When dissolved Os in Mo2C in Pbcn (rich limits set by the pure elements or spontaneous vacancies, ignoring other compounds) is calculated with PBEsol on r2SCAN geometries (remark: the same calculation in r2SCAN missed its lab check), the Q (V_Mo mechanism, equilibrium, Mo-rich, from the most stable site) is 5.42 eV and the equilibrium activation energy Q for diffusion via Mo vacancies in the C-rich limit, measured from its lowest-energy site is 5.12 eV.

We ran optB86b-vdW on r2SCAN geometries on Ir impurity in MoP in P6̄m2 (chemical potentials bounded by the elemental phases or spontaneous vacancy formation, competing compounds not considered) (remark: the same calculation in r2SCAN missed its lab check; this route is in doubt) and found that its Q (V_Mo mechanism, equilibrium, Mo-rich, from the most stable site) is 5.83 eV, its equilibrium activation energy Q for diffusion via P vacancies in the Mo-rich limit, measured from its lowest-energy site is 3.92 eV, its equilibrium activation energy Q for diffusion via Mo vacancies in the P-rich limit, measured from its lowest-energy site is 4.46 eV and its Q (V_P mechanism, equilibrium, P-rich, from the most stable site) is 8.04 eV.

When Ni impurity in Mo₃Al in Pm3̄n (chemical potentials bounded by the elemental phases or spontaneous vacancy formation, competing compounds not considered) is calculated with RPBE on r2SCAN geometries (remark: the same calculation in r2SCAN missed its lab check; this route is in doubt), the Q (V_Mo mechanism, equilibrium, Mo-rich, from the most stable site) is 6.17 eV and the equilibrium activation energy Q for diffusion via Mo vacancies in the Al-rich limit, measured from its lowest-energy site is 4.98 eV.

When Hf impurity in Mo₃Si in Pm3̄n (chemical potentials bounded by the elemental phases or spontaneous vacancy formation, competing compounds not considered) is calculated with PBEsol on r2SCAN geometries (remark: the same calculation in r2SCAN missed its lab check), the Q (V_Mo mechanism, equilibrium, Mo-rich, from the most stable site) is 5.40 eV and the equilibrium activation energy Q for diffusion via Mo vacancies in the Si-rich limit, measured from its lowest-energy site is 4.91 eV.

When dissolved Ir in MoC in P-6m2 (rich limits set by the pure elements or spontaneous vacancies, ignoring other compounds) is calculated with DFT-r2SCAN (remark: this method missed its lab check), the Q (V_Mo mechanism, equilibrium, Mo-rich, from the most stable site) is 8.97 eV and the equilibrium activation energy Q for diffusion via Mo vacancies in the C-rich limit, measured from its lowest-energy site is 8.54 eV.